| crystal | space group | case | theory | result |
|---|---|---|---|---|
| NiRuGa₂ intermetallic | P4/mmm | - | r²SCAN | ΔHf -0.4 eV per atom |
| Cu₂HfSn intermetallic | P6₃/mmc | (101̄0) surface plane | r²SCAN | surface energy per unit area 1.5 J m⁻² |
| mercury zinc selenide HgZnSe₂ | I4̄2d | - | r²SCAN | calculated band-gap energy 0.4 eV |
| BiCu8In7Se8S8 | C2 | (021) surface | r²SCAN | surface energy per unit area 0.4 J m⁻² |
| Th₂Ni₂Hg intermetallic | P4/mbm | - | r²SCAN | mean atomic volume 21 Å^3/atom |
| CaSi₂O₅ | P1̄ | Fe interstitial | the study of a defect (r2SCAN, against HSE06's band edges) | ΔHf of the defect at EF = E_VBM + Eg/2 in its most favorable growth limit 4.04 eV; interstitial formation energy at mid-gap (elemental reference) 4.04 eV |
| lithium magnesium silicide Li₄MgSi | P6/mmm | - | r²SCAN | bulk modulus B0 35 GPa |
| strontium palladium germanide Sr₂Pd₆Ge | C2/m | - | revTPSS | mean atomic volume 19 Å^3/atom |
| L10 PtZn | P4/mmm | (100) surface | r²SCAN | surface energy per unit area 1.8 J m⁻² |
| strontium copper silicide SrCu₃Si₂ | C2/m | - | r²SCAN | shear modulus G 43 GPa; Young's modulus E 110 GPa |
| uranium hafnium nitride UHf₂N₄ | Cmcm | - | r²SCAN | net magnetization 0.0 μ_B/atom |
| Ta₃SiC(130) slab | Cmcm | slab: large | RPBE | RPBE adsorption energy of OH -0.82 eV |